Simulation summary

crystal  symmetry  system  functional  result
Cl6Rb3Y  R-3  using the Rb3YBr6 cell parameters  HLE16  mean clamped-ion dielectric constant 1.932; mean long-wavelength refractive index 1.390; birefringence (n_e − n_o) 0.017
RbNaAsH  P3m1  -  AK13  mean clamped-ion dielectric constant 3.288; mean long-wavelength refractive index 1.813